tetragonal HfMnMo₂ in No. 99 by r²SCAN -> magnetization M 0.0 μB per atom
triclinic Ba₃HfSe₅ in No. 2 by r²SCAN -> enthalpy of formation -2.1 eV atom⁻¹
Fe2TiSb in Fm-3m, (331) surface by r²SCAN -> surface energy σ 1.6 J m-2
NiAl3SiN5 in P-42m by r²SCAN -> enthalpy of formation -1.2 eV atom⁻¹